Simulation summary

- solid Lu(C5H4SiMe3)3 (C5H4SiMe3 has SMILES C[Si](C)(C)c1cc[cH-]c1), molecular crystal, space group 61 (Pbca), unit cell of 8 formula units: rev-vdW-DF2 d_avg(Lu–C) 2.638 Å, shortest C···H contact between neighbouring molecules 2.69 Å, shortest H···H contact between neighboring molecules 2.17 Å, shortest C···C contact between neighboring molecules 3.47 Å